Computed values

formula  space group  method  calculated minimum direct band gap [eV]
Rb2NaUCl8  P2/m  HSE06  2.31